{"compound": "SrCrNiP2", "space_group": "F222", "method": "r²SCAN", "volume per atom [Å3/atom]": 17.3}